DFT results

| formula | symmetry | case | theory | remark | result | measured |
|---|---|---|---|---|---|---|
| AgSeO3 | P21/m | - | SevenNet-0 (machine-learned potential) | - | atomic volume 13 A^3/atom | - |
| Ti2Cu3Ga | Cmmm | - | DFT (r2SCAN) | - | mean density of states in a window of roughly ±0.2 eV centred on EF 0.656 states/eV per atom; DOS spin polarization near EF 6.70 %; largest local magnetic moment (spin contribution) 0.928 μB | - |
| FePSe | P21/c | uniaxial strain ∥ [001]: +0.75% | DFT-PBEsol | - | E(ε) − E(0) 0.798 meV per atom; σ_uniaxial (tensile > 0) 2.559 GPa | - |
| Ga7As6Sb | R3m | (0001) biaxial strain, ε = +1% | DFT-PBEsol | - | E(ε) − E(0) 1.947 meV per atom; mean biaxial stress (tension positive) 1.432 GPa | - |
| ordered Cd0.4Hg0.4Zn0.2Te | I-4m2 | - | MACE-MPA-0 (machine-learned potential) | - | enthalpy of formation -0.4 eV per atom | - |
| NiPt3MnFe | P4mm | under 2 GPa | DFT-PBEsol | not the ground state; doubtful | E_MCA (positive: easy axis, negative: easy plane) 0.619 meV per atom; magnetocrystalline anisotropy constant K (K > 0 for an easy axis) 7.486 MJ/m³ | - |
| Pb3SSe2 | P-3m1 | (0001) biaxial strain, ε = -0.75% | DFT (LDA) | - | lowest zone-center optical phonon frequency (negative if imaginary) -40.36 1/cm | - |
| Sr3Ga3Ge2TaO14 | P321 | - | SCAN | - | CBM effective mass 0.44 m₀ | - |
| Mn6CAs2 | P-31m | under 10 GPa | TASK | - | mean density of states in a window of roughly ±0.2 eV centred on EF 0.635 states/eV per atom; DOS spin polarization near EF -19.05 %; largest local magnetic moment (spin contribution) 2.930 μB | - |
| BiMnO | R-3m | - | DFT-PBEsol | - | net magnetic moment μ 1.3 Bohr magnetons per atom | - |
| Ru11Si5 | Pm-3m | - | PBEsol+DMFT | - | maximum PM-phase persistent d-shell moment 0.614 μB; largest instantaneous d-electron local moment 1.641 μB; quasiparticle mass renormalization 1.478 | - |
| PtCu2Al3 | P4/mmm | - | OFR2 | - | enthalpy of formation -0.4 eV per atom | - |
| AlVO3 | P63/mmc | moments alternating up-down-up-down | DFT-PBEsol | - | largest local magnetic moment (spin contribution) 1.848 μB; energy relative to the ferromagnetically initialized solution 0.202 meV per V atom; mean density of states in a window of roughly ±0.4 eV centred on EF 0.531 states/eV per atom | - |
| AlNi2Li | P4/mmm | - | DFT (r2SCAN) | - | enthalpy of formation -0.3 eV per atom | - |
| Ni3FeS4 | P-43m | (001) biaxial strain, ε = +1% | DFT (r2SCAN) | - | net magnetic moment μ 0.0 Bohr magnetons per atom | - |
| ClI | P21/c | - | r2SCAN+rVV10 | - | mean density of states in a window of roughly ±0.2 eV centred on EF 0.513 states/eV per atom | - |
| BiSnAg2Au2 | Cmcm | - | PET-OMat-S (machine-learned potential) | - | lowest zone-center optical phonon frequency (negative if imaginary) 25.05 1/cm | - |
| BiCu2Mg2Sb | P-4m2 | - | DFT-PBEsol | without LO-TO splitting | highest phonon wavenumber at q = 0 (without LO–TO splitting) 230 1/cm | - |
| AlNb2Mo | P4/mmm | - | hybrid DFT (HSE06) | - | mean density of states in a window of roughly ±0.2 eV centred on EF 0.489 states/eV per atom; average Fermi velocity 4.535 10⁵ m/s | - |
| NiZr2S4 | Cm | uniaxial strain ∥ [010]: -3% | BEEF-vdW | - | atomic volume 19 A^3/atom | - |
| ordered Mg0.5Zn0.5Ti2Ag | R-3m | - | hybrid DFT (HSE06) | - | net magnetic moment μ 0.5 Bohr magnetons per atom | - |
| VRbBr6 | F-43m | in the CsVBr6 lattice | GW (G0W0@r2SCAN) | - | strong optical absorption onset E_onset at 10 μm⁻¹ 2.706 eV; reflectance at 589 nm 17.62 %; optical constant n at 589 nm 2.447; absorption index k at 589 nm 0.000; optical constant n at 193 nm 2.229; absorption index k at 193 nm 0.474 | - |
| Fe2Si | P-3m1 | -1% biaxial strain in the (0001) plane | DFT-PBEsol | - | a-axis lattice constant 3.846 Å; c 4.809 Å; calculated density 7.536 g cm⁻³; nearest-neighbor distance averaged over all atoms 2.344 Å; d_min(Fe–first shell) 2.326 Å; distance from iron to the furthest atom in its first coordination sphere 2.416 Å | unstrained Fe2Si (hexagonal, P-3m1): a = 4.05, c = 5.09 Å; unstrained Fe2Si (phase not stated): density 7 g/cm³ |
| carbon dioxide | Fm-3m | - | GAM | doubtful: it includes the strain energy of another functional's geometry | energy per atom referenced to the R-3c structure 3967 meV per atom | - |